Task: estimate the r²SCAN result for a Sr_Ca center (site 1 of 2) in rhombohedral Ca₂RuAgO₆ (#146) (1 in 14).
Answer: calculated largest spacing between adjacent energy levels near the Fermi level 0.203 eV and calculated energy gap between occupied and unoccupied states 0.203 eV